DFT results

Compound  Symmetry  System  Theory  Remark  Result
LaPd3H(111) slab  Pm-3m, No. 221  -  r2SCAN+rVV10  -  surface energy σ 0.57 J/m²
Pb2TeI2(0001) slab  P-3m1, No. 164  -  r2SCAN+rVV10  -  ionisation energy I at the semilocal level 5.97 eV; electron affinity (semilocal DFT) 4.19 eV
Sr3PO4N  C2/m  -  r2SCAN+U ΔSCF, scaled to measurement  -  est. lowest Eu(II) 4f-to-5d transition energy in absorption 2.30 eV
NbGeB  Cmcm, No. 63  -  r2SCAN+rVV10  -  theoretical density 7.82 g/cc; atomization energy per atom 6.18 eV/atom; density of states at the Fermi energy 0.153 per eV per atom
CsSiN2H(010) slab  C2/c, No. 15  -  r2SCAN+rVV10  -  surface energy σ 0.19 J/m²
CuGaS2 grown at 600 °C with copper share 1 and anion share 1, incorporating 50% CuGaSe2 and 10^19 lithium dopant atoms per cm³  -  -  VASP (PBEsol with hybrid band edges)  -  acceptor ionization energy 0.0630 eV
BaPdAl  P4/nmm  (001) surface  RPBE  on (001), nearest to Ba and Pd  dissociative adsorption barrier of gas-phase H2 (RPBE) 0.29 eV; H2 dissociation TS energy (RPBE) 0.29 eV
ZrTaSe4  P2/m, No. 10  -  r2SCAN+rVV10  -  theoretical density 6.88 g/cc; energy above the lowest-energy combination of other phases 38 meV/atom; atomization energy per atom 5.40 eV/atom; density of states at the Fermi energy 0.35 per eV per atom